Relaxed structures from a DFT study of Cl on C's site next to interstitial H in SiC (P63mc)

They can include metastable forms and reference structures, such as a clean host or a free molecule. Learned potentials proposed many of the starting structures, and made any amorphous part.

A periodic cell (C79ClHSi80), relaxed in HSE06:
161
Lattice="-6.1558 10.6622 0 7.6948 -2.6655 -10.0772 -12.3116 -5.3311 0" pbc="T T T"
Si -6.152 -5.326 -10.073
Si -3.075 -5.332 -10.075
Si 0.004 -5.329 -10.074
Si -6.152 0.001 -10.076
Si -10.769 2.662 -10.071
Si -7.69 2.662 -10.071
Si -0.003 5.33 -10.07
H 1.54 -0.892 -9.582
C -6.141 -5.329 -8.183
C -3.07 -5.332 -8.188
C -7.686 -2.659 -8.187
C -4.612 -2.665 -8.189
C -1.539 -2.663 -8.198
C 1.539 -2.735 -8.193
C 4.621 -2.661 -8.192
C -9.235 -0.002 -8.192
C -6.155 0.002 -8.189
C -3.086 0 -8.193
C -0.059 0.033 -8.193
C 3.137 0.033 -8.186
C -10.769 2.667 -8.186
C -7.694 2.663 -8.188
C -4.616 2.659 -8.2
C -1.545 2.671 -8.188
C 1.538 2.662 -8.181
C -6.157 5.324 -8.192
C -3.076 5.327 -8.193
C -0.003 5.332 -8.182
Si 1.539 -0.892 -8.105
Si -4.604 -6.219 -7.558
Si -3.073 -3.554 -7.559
Si -0.009 -3.566 -7.557
Si -6.149 -3.55 -7.56
Si -7.693 -0.883 -7.565
Si -4.621 -0.888 -7.563
Si -1.555 -0.888 -7.569
Si 4.637 -0.886 -7.563
Si -9.232 1.774 -7.559
Si -6.154 1.778 -7.559
Si -3.082 1.778 -7.562
Si -0.012 1.79 -7.565
Si 3.091 1.792 -7.566
Si -4.615 4.432 -7.563
Si 1.537 4.444 -7.56
Si -3.067 7.099 -7.555
Si 0.002 7.109 -7.555
Si -7.689 4.437 -7.547
Si -1.546 4.446 -7.548
C -7.662 -6.215 -5.656
C -3.077 -3.552 -5.664
C -9.219 -3.517 -5.659
C -6.149 -3.548 -5.661
C -10.779 -0.887 -5.666
C -7.694 -0.875 -5.669
C -4.626 -0.891 -5.667
C -1.562 -0.891 -5.663
Cl 1.543 -0.888 -5.655
C -12.306 1.782 -5.662
C -9.234 1.772 -5.667
C -6.158 1.772 -5.666
C -3.079 1.773 -5.664
C -0.011 1.807 -5.66
C -10.755 4.442 -5.664
C -7.687 4.43 -5.659
C -4.617 4.4 -5.688
C -1.551 4.45 -5.657
C -6.213 7.095 -5.689
C -3.017 7.105 -5.688
Si -6.108 -5.321 -5.031
Si -4.607 -2.665 -5.038
Si -1.54 -2.679 -5.029
Si -10.775 -2.644 -5.024
Si -7.665 -2.627 -5.035
Si -9.241 0.002 -5.045
Si -6.159 0.007 -5.041
Si -3.112 0.006 -5.037
Si -13.843 2.656 -5.028
Si -10.766 2.662 -5.041
Si -7.696 2.664 -5.042
Si -4.623 2.659 -5.043
Si -1.568 2.703 -5.033
Si -9.211 5.328 -5.04
Si -6.116 5.323 -5.009
Si -3.131 5.336 -4.998
Si -0.013 5.333 -5.039
Si -8.967 -5.17 -4.928
Si -0.266 0.159 -4.928
Si -4.615 7.307 -4.778
C -4.611 -2.665 -3.153
C -12.306 0.001 -3.151
C -9.24 -0.007 -3.164
C -6.155 -0.002 -3.156
C -3.077 -0.004 -3.156
C -10.772 2.666 -3.156
C -7.701 2.654 -3.156
C -4.615 2.665 -3.151
C -9.235 5.333 -3.154
C -9.214 -5.314 -3.125
C -10.773 -2.663 -3.146
C -7.687 -2.658 -3.15
C -0.013 0.011 -3.125
C -13.85 2.665 -3.145
C -1.538 2.661 -3.147
C -12.303 5.334 -3.145
C -6.193 5.305 -3.127
C -3.039 5.303 -3.114
C -7.691 7.994 -3.145
C -4.615 8.03 -3.076
Si -4.617 6.187 -2.573
Si -10.771 -4.428 -2.508
Si -7.662 -4.423 -2.49
Si -12.317 -1.769 -2.515
Si -9.23 -1.771 -2.517
Si -6.145 -1.774 -2.521
Si -3.075 -1.779 -2.516
Si -13.845 0.877 -2.507
Si -10.772 0.889 -2.526
Si -7.705 0.88 -2.536
Si -4.614 0.887 -2.529
Si -1.564 0.903 -2.493
Si -15.384 3.55 -2.504
Si -12.307 3.551 -2.518
Si -9.234 3.556 -2.528
Si -6.168 3.553 -2.522
Si -3.069 3.552 -2.507
Si -10.762 6.221 -2.517
Si -7.697 6.206 -2.509
Si -6.157 8.879 -2.502
C -7.724 0.868 -0.659
C -4.586 0.869 -0.654
C -10.769 -4.446 -0.624
C -12.307 -1.777 -0.622
C -9.234 -1.783 -0.626
C -6.154 -1.791 -0.638
C -13.847 0.893 -0.616
C -10.778 0.889 -0.631
C -1.532 0.891 -0.614
C -15.383 3.557 -0.617
C -12.311 3.554 -0.628
C -9.244 3.561 -0.64
C -6.154 3.58 -0.647
C -3.064 3.553 -0.624
C -13.845 6.22 -0.615
C -10.77 6.22 -0.626
C -7.697 6.225 -0.615
C -4.614 6.21 -0.629
C -9.23 8.883 -0.623
C -6.16 8.887 -0.615
Si -12.312 0.003 -0.001
Si -9.242 -0.003 -0.014
Si -6.156 -0.01 -0.031
Si -3.071 -0.004 -0.006
Si -10.772 2.667 -0.009
Si -7.702 2.668 -0.036
Si -4.609 2.667 -0.029
Si -12.304 5.327 -0.003
Si -9.233 5.332 -0.003
Si -6.148 5.337 -0.012
Si -3.081 5.333 -0.008
Si -10.771 7.995 -0.001
Si -4.615 7.984 -0.011
